Compound, Space group, Case, Method, dNN(Re–Te) at q = +2 [Å], Rhenium displacement from the lattice site in the +2 charge state [Å], dNN(Re–Te) at q = 0 [Å], Rhenium displacement from the lattice site in the 0 charge state [Å]
magnesium cadmium telluride Mg3CdTe4, P-43m, "Re at the Cd position (Re(Cd)), chemically ordered alloy", DD-RSH-CAM, 2.61, 0.08, 2.79, 0.00